Task: estimate the DFT-PBE result for an atomically thin sheet of Y2C2IBr (remark: doubtful).
Answer: density of states within about 0.4 eV of the Fermi level 0.240 states/eV per atom